Crystal  Symmetry  Functional  Remark  Result
rhombohedral ScZn₂SbS₆  R3  SCAN+rVV10  -  harmonic average of the effective mass of holes over crystal directions 0.837 m0
tetragonal MgAl₂Se₄  I4̄2m  PET-OMAD-S (machine-learned potential)  without LO-TO splitting  highest optical phonon frequency at Γ 406 cm⁻¹